r2SCAN meta-GGA run on Mg16Ga8SbP7N32 (Cm), (100) surface finished: specific surface energy = 1.52 J m-2